## orthorhombic AlCu$_{2}$Pt (Pmm2, #25)
SCAN+rVV10 results
formation energy: -0.6 eV per atom